reaction of H₃PO₄ with the tin silicate model compound Sn(OH)₃-OSi(OH)₃ to break the Sn–O bond under aqueous conditions, explicit solvation by 3 further H2O, 1 mol dm⁻³ etchant, mechanism in which the metal first coordinates the new ligand by ωB97M-V/C-PCM//B3LYP-D4 (remark: this method missed its lab check; includes the metal's uptake of water; the metal may hold too few waters; forms with a further bridge, which can be much lower, were left out) -> reactant-complex free energy at 25 °C, referenced to the free reactants -21.8 kJ mol⁻¹, G_rel of the 1st TS (forming Sn–O bond, 25 °C, zero at separated reactants) 7.7 kJ mol⁻¹, ΔG(INT1) at 25 °C relative to separated reactants (scissile bond intact, incoming non-water ligand coordinated to the metal) -71.6 kJ mol⁻¹, TS2 free energy vs. free reactants (2 H transfers, 25 °C) -51.7 kJ mol⁻¹, G(INT2) − G(separated reactants) at 25 °C (bond intact, new non-aqua ligand on the metal) -57.8 kJ mol⁻¹, ΔG of the product complex vs. separated reactants (25 °C) -63.8 kJ mol⁻¹
adsorbed CH₃ layer on N-terminated ε-phase TaN(10-11), lateral cell area: 1.12 nm² by optB88-vdW//rev-vdW-DF2 (remark: not checked against measurements; a forced packing, past saturation) -> adsorption energy per adsorbate averaged over the adlayer, 11.6 per square nanometre, negative if bound -1.80 eV, adsorption energy per adsorbate averaged over the adlayer, 12.5 per square nanometre, negative if bound -1.57 eV, adsorption energy per adsorbate averaged over the adlayer, 13.4 per square nanometre, negative if bound -1.30 eV
SiO₂ (silicon(IV) oxide) (No. 152), α-quartz phase, sheared on the (0001) plane in the [-12-10] direction, remaining stresses relaxed to zero by r²SCAN (remark: the indices depend on the axes' setting, which may be turned 180° about c from the usual one; past the first instability in r2SCAN) -> strain perpendicular to the slip plane at a shear strain of 14% -0.9 %, strain perpendicular to the slip plane at a shear strain of 14.4% -0.9 %
amorphous Al2O3 on amorphous In3GaZn2O8, O atom (bonded to 1 Zn at 1.98 Å and 3 In at 2.08 to 2.16 Å; 6.6 Å into the amorphous In3GaZn2O8 from the interface) in a stack by HSE06 (remark: one small model of the interface) -> oxygen partial atomic charge (IAO scheme, ground state) -0.93 e
gas-phase electron-impact dissociative ionization GeHFCl + e⁻ → H⁺ + GeFCl + 2e⁻ by PBE0-D3(BJ)//ωB97X-D3(BJ) (remark: not checked against measurements) -> minimum energy thermochemically required for the reaction at 0 K 14.81 eV
gas-phase electron-impact dissociative ionization PbBr₂ + e⁻ → Br⁺ + PbBr + 2e⁻ by PBE0-D3(BJ)//ωB97X-D3(BJ) (remark: not checked against measurements) -> minimum energy thermochemically required for the reaction at 0 K 14.68 eV
gaseous RhCp(thf), name: (cyclopentadienyl)(tetrahydrofuran)rhodium by ωB97M-V without VV10//ωB97X-D3(BJ) (remark: not checked against measurements) -> electronic contribution to the mean static polarizability 20.5 Å^3
Si₀.₅Ge₀.₅(100)-2×1 surface with one hydrogen atom bonded to each end of every dimer, AsH3 adsorbed, 1.22 nm² supercell, gas pressure 10 Pa by transition-state theory on rev-vdW-DF2//r²SCAN+rVV10 (remark: not checked against measurements; one random arrangement of the alloy) -> log10 θ_eq of the intact molecule at 250 °C, neglecting reactions -9.0